DFT results

isolated neutral Br–Bi diatomic system, lowest electronic state found, positive when Bi carries the partial positive charge
functional: scalar-relativistic r²SCAN
dipole moment at a separation of 2.4 Å: 1.65 D